Task: estimate the r2SCAN result for a regular Si atom (as a self-trapping site) near the interface of amorphous HfO2 on amorphous SiO2 (2.9 Å deep in the a-SiO2 layer measured from interface 1, bonded to 4 O) (remark: one site in one model; one charge is only metastable; a nearby site is lower; not converged with the cell's size; the same calculation in HSE06 missed its lab check).
Answer: (0/-2) charge transition level above the a-HfO2 VBM 5.18 eV and (-1/-2) charge transition level above the a-HfO2 VBM 5.01 eV

Q: What does harmonic transition-state theory on r2SCAN+rVV10//rev-vdW-DF2 give for the reaction AlH3(N(CH3)3)* → AlH2(N(CH3)3)* + H* on Al-terminated γ-TiAl(110) precovered with 17.5 Al per nm² (slab area 1.37 × 10⁻¹⁴ cm² per cell) (remark: the same calculation in rev-vdW-DF2 missed its lab check on clean surfaces' barriers; the slab's lower magnetic state isn't used; may be too fast, as any rise to the separated fragments isn't counted)?
A: The log10 of the rate constant of the forward reaction in s⁻¹ at 200 °C is 9.8, the log10 of the rate constant of the forward reaction in s⁻¹ at 300 °C is 10.5, the log10 of the rate constant of the forward reaction in s⁻¹ at 400 °C is 11.0 and the log10 of the reactive sticking coefficient at 300 °C is 0.0.